Computed values

reaction Ir(cod)(Cp)* + O* → Ir(Cp)* + cyclo[CH(O)CH2CH2CHCHCH2CH2CH]* on Ir(211), cod: 1,5-cyclooctadiene by harmonic transition-state theory on RPBE//rev-vdW-DF2 (remark: a much lower path may exist; only an estimate, as no saddle converged) -> log10 of the forward rate constant in s⁻¹ (200 °C, per site at unit coverages) -41.2, log10 of the forward rate constant in s⁻¹ (300 °C, per site at unit coverages) -31.8, log10 of the forward rate constant in s⁻¹ (400 °C, per site at unit coverages) -25.2, log10 of the backward rate constant in s⁻¹ (300 °C, per site at unit coverages) -49.4
the reaction HCOOH* → COOH* + H* on Ru(0001) precovered with 11.8 O per nm², 1.02 nm² cell by harmonic transition-state theory on RPBE//rev-vdW-DF2 (remark: the reactant is unbound in this method, so this means little) -> log10 of the forward rate constant in s⁻¹ (200 °C) -2.1, log10 of the forward rate constant in s⁻¹ (300 °C) 0.3, log10 of the forward rate constant in s⁻¹ (400 °C) 2.0
Mo(NH2)F* → Mo(NH)F* + H* on the Mo/N-terminated β-Mo2N(001) surface by harmonic transition-state theory on rev-vdW-DF2 (remark: this method missed its lab check on barriers; the program warned about an electronic state) -> log10 of the forward rate constant in s⁻¹ (200 °C) 3.7, log10 of the forward rate constant in s⁻¹ (300 °C) 5.4, log10 of the forward rate constant in s⁻¹ (400 °C) 6.6, log10 of the backward rate constant in s⁻¹ (300 °C, per site at unit coverages) 1.4
Langmuir–Hinshelwood step H2* + F* → HF* + H* on the (110) surface of Mo precovered with 7.1 F per nm², A = 1.12 nm² by harmonic transition-state theory on rev-vdW-DF2 (remark: this method missed its lab check on clean surfaces' barriers; the layer rearranges into a higher form than its reference, and a lower one may exist) -> log10 of the forward rate constant in s⁻¹ (200 °C, per site at unit coverages) 4.9, log10 of the forward rate constant in s⁻¹ (300 °C, per site at unit coverages) 6.2, log10 of the forward rate constant in s⁻¹ (400 °C, per site at unit coverages) 7.2
H-transfer step from adsorbed CH2CH2CHC to the Rh(211) surface, CH2CH2CHC* → CHCH2CHC* + H* by harmonic transition-state theory on r2SCAN+rVV10//rev-vdW-DF2 (remark: the same calculation in rev-vdW-DF2 missed its lab check on barriers; the slab's lower magnetic state isn't used) -> log10 of the forward rate constant in s⁻¹ (200 °C) 9.3, log10 of the forward rate constant in s⁻¹ (300 °C) 9.9, log10 of the forward rate constant in s⁻¹ (400 °C) 10.4, log10 of the backward rate constant in s⁻¹ (300 °C, per site at unit coverages) 7.5
reaction Ni(CH2CHCH)* → Ni* + CH2CHCH* on Al/Ni-terminated NiAl(110) precovered with 6.4 Al(CH3) per nm², A = 0.94 nm² by harmonic transition-state theory on RPBE//rev-vdW-DF2 (remark: the layer rearranges into a higher form than its reference, and a lower one may exist; an adsorbed state may be short-lived; the barrier may be far too high, as the path may not begin at the reactant's lowest pose; the saddle has no imaginary mode on a rigid slab; the barrier may be too low, as DFT didn't follow the whole path) -> log10 of the forward rate constant in s⁻¹ (200 °C) 1.5, log10 of the forward rate constant in s⁻¹ (300 °C) 3.5, log10 of the forward rate constant in s⁻¹ (400 °C) 4.9, log10 of the backward rate constant in s⁻¹ (300 °C, per site at unit coverages) 3.8